DFT results

Task: estimate the r2SCAN result for the (100) face of α-zirconium monosilicide (film thickness 13.9 Å).
Answer: electronic DOS in a window of about ±0.2 eV centered on the Fermi energy 0.491 states/eV per atom

Task: estimate the PBEsol result for L12 YIn3 (remark: doubtful).
Answer: electronic DOS in a window of about ±0.2 eV centered on the Fermi energy 0.470 states/eV per atom and mean Fermi velocity ⟨vF⟩ 6.400 10⁵ m/s

Q: What does PBEsol give for the (111) face of bcc tungsten (film thickness 10.0 Å)?
A: The electronic DOS in a window of about ±0.2 eV centered on the Fermi energy is 0.608 states/eV per atom.

Q: What does PBE give for the (10-10) face of LaNiZn [P-62m, #189] (film thickness 12.6 Å)?
A: The electronic DOS in a window of about ±0.2 eV centered on the Fermi energy is 0.827 states/eV per atom.

Q: What does PBE give for the (110) face of Ni2ZnGa [P4/mmm, #123] (film thickness 6.1 Å)?
A: The electronic DOS in a window of about ±0.2 eV centered on the Fermi energy is 0.513 states/eV per atom.

Task: estimate the PBEsol result for a (0001) film of CrSn2 (about 10 Å thick, with Mo for the outermost Cr).
Answer: electronic DOS in a window of about ±0.2 eV centered on the Fermi energy 0.758 states/eV per atom, spin polarization near the Fermi level 0.12 % and maximum local spin moment 2.830 μ_B

Task: estimate the rVV10 result for a two-dimensional (2D) nanosheet of TaWS4 [Cm, #8] (3 layers thick).
Answer: electronic DOS in a window of about ±0.2 eV centered on the Fermi energy 0.416 states/eV per atom

Q: What does WC give for ordered W0.5Mo0.5GeSi [C2/m, #12]?
A: The electronic DOS in a window of about ±0.2 eV centered on the Fermi energy is 0.138 states/eV per atom.

Task: estimate the PBEsol result for the (110) surface of bcc Fe [Im-3m] (16.0 Å film).
Answer: electronic DOS in a window of about ±0.2 eV centered on the Fermi energy 1.059 states/eV per atom, spin polarization near the Fermi level 19.89 % and maximum local spin moment 2.588 μ_B

Task: estimate the r2SCAN result for the (101) face of YB2C2 [P4/mbm, #127] (film thickness 10.2 Å).
Answer: electronic DOS in a window of about ±0.2 eV centered on the Fermi energy 0.184 states/eV per atom

Task: estimate the PBE result for the (001) face of RuNiGeSi [P21, #4] (film thickness 13.9 Å).
Answer: electronic DOS in a window of about ±0.2 eV centered on the Fermi energy 0.450 states/eV per atom

Q: What does LDA give for the (111) surface of Nb [Im-3m] (4.8 Å film)?
A: The electronic DOS in a window of about ±0.2 eV centered on the Fermi energy is 0.929 states/eV per atom.

Q: What does PBEsol give for the (100) face of Co3Cu [I4/mmm, #139] (film thickness 7.0 Å)?
A: The electronic DOS in a window of about ±0.2 eV centered on the Fermi energy is 1.184 states/eV per atom, the spin polarization near the Fermi level is -75.63 % and the maximum local spin moment is 1.783 μ_B.

Q: What does LDA give for a (010) film of Ni4GeSi (about 10 Å thick (on the ordered crystal's own axes), with Ti for the outermost Ge)?
A: The electronic DOS in a window of about ±0.2 eV centered on the Fermi energy is 0.673 states/eV per atom.

Task: estimate the PBE result for the (001) surface of Ni3Cd2Sn2 [C2/m] (14.7 Å film).
Answer: electronic DOS in a window of about ±0.2 eV centered on the Fermi energy 0.679 states/eV per atom

Q: What does LDA give for the (110) face of PtAl [P4/mmm, #123] (film thickness 4.5 Å)?
A: The electronic DOS in a window of about ±0.2 eV centered on the Fermi energy is 0.390 states/eV per atom.